Calculated properties

Within PBE0-D3(BJ)//ωB97X-D3(BJ), the gas-phase dissociative ionization e⁻ + AsCl2(OiPr) → AsCl2 + OiPr⁺ (rearranged) + 2 e⁻ (remark: not checked against measurements) is found to have a 0 K thermochemical threshold energy of 8.75 eV.
Within r2SCAN+rVV10, Ga adatom on suspended single-layer 1H-MoS2 with a single Re_Mo substitution (adsorption site, 81-atom periodic sheet) is found to have a highest occupied molecular orbital (HOMO) energy with respect to the vacuum on the atom's side of the sheet of -4.51 eV and an absolute LUMO level on the vacuum scale, atom side of -4.15 eV.
Within transition-state theory on RPBE//r2SCAN+rVV10, the reaction H2O → OH* + H* (dissociative adsorption) on bare silicon (100) surface with p(2×2) buckled dimers (lateral cell size 1.18 nm²) (remark: r2SCAN+rVV10 missed its lab check on barriers; the path was followed in a higher electronic state) is found to have a log_10 k(100 °C) for barrier crossing by the adsorbed reactant (k in s⁻¹) of 9.8, a log_10 k(200 °C) for barrier crossing by the adsorbed reactant (k in s⁻¹) of 10.3, a log_10 k(300 °C) for barrier crossing by the adsorbed reactant (k in s⁻¹) of 10.6 and a log_10 k(400 °C) for barrier crossing by the adsorbed reactant (k in s⁻¹) of 10.9.
Within r2SCAN with HSE06 band edges, a Se dopant on a F site (Se_F) in calcium difluoride (CaF2) (space group Fm-3m, No. 225) (remark: such peaks were too low in GaN; this method missed its lab check on levels) is found to have an emission maximum assuming radiative hole capture by a center of charge -1 of 3.82 eV.
The etch step (*Ge)(*GeF)GeF2 + H2O(g) → (*Ge)GeF2(OH) + *GeHF (H2O breaking the Ge-Ge chain bond; once the site has reacted with 1 F2) on F-covered Ge(110) with one adatom bound to each topmost Ge (1.36 nm² slab model) was studied in transition-state theory on r2SCAN+rVV10 (remark: this method missed its lab check on barriers), where its log10 of the reaction rate per free site in s⁻¹ from the gas phase at 1 Torr and 250 °C equals 0.1, its log10 of the reaction rate per free site in s⁻¹ from the gas phase at 1 Torr and 600 °C equals 0.7, its log10 of the forward rate constant (s⁻¹) at 25 °C, starting from the adsorbed reactant equals -2.0, its log10 of the forward rate constant (s⁻¹) at 250 °C, starting from the adsorbed reactant equals 4.0 and its log10 of the forward rate constant (s⁻¹) at 600 °C, starting from the adsorbed reactant equals 7.2.
thermal TiF4/Si3H8 ALD of TiSi2 on C54-TiSi2(131) with Si/Ti termination (a < b < c setting) (doses: 10 Pa for 2 s then 100 Pa for 10 s, with 5 s purges) was studied in a mean-field microkinetic model on rev-vdW-DF2 (worse than guessing on published processes) (remark: this model missed its lab check; some by-products' volatility is assumed; whether it grows is reversed if a metal atom can join or leave the film with one halogen; no growth of TiSi2; that may be false, as this functional puts deposition too far uphill), where its net growth per cycle (GPC) of Si at 100 °C equals 0.00 atoms/nm², its net growth per cycle (GPC) of Ti at 100 °C equals 0.00 atoms/nm², its net growth per cycle (GPC) of Si at 200 °C equals 0.00 atoms/nm², its net growth per cycle (GPC) of Ti at 200 °C equals 0.00 atoms/nm², its net growth per cycle (GPC) of Si at 400 °C equals 0.057 atoms/nm² and its net growth per cycle (GPC) of Ti at 400 °C equals 0.028 atoms/nm².
a Ga vacancy near the interface of Al2O3 on As-terminated In0.5Ga0.5As(001) (2.4 Å into the In0.5Ga0.5As from interface 1, the upper As-terminated (001) face of In0.5Ga0.5As against Al2O3, at a site bonded to 4 As) was studied in r²SCAN (remark: one site in one model; includes a wider rearrangement of the stack; the carrier is trapped on other atoms nearby; not converged with the cell's size; the same calculation in HSE06 missed its lab check), where its effective correlation energy U (negative for negative-U behavior), charge state -2 equals -0.24 eV.
A vacancy of B in h-BN (space group P63/mmc) (at the measured lattice, charge 0, spin 1/2, about C2v symmetry, nucleus: N with 3 B at 1.44 to 1.45 Å, 2.38 Å from the atom with the most spin, mean of 4 alike) was studied in r2SCAN on HSE06 geometries (remark: may be spin-contaminated), where its site spin magnetisation (Voronoi-cell integration) equals 0.045 electrons.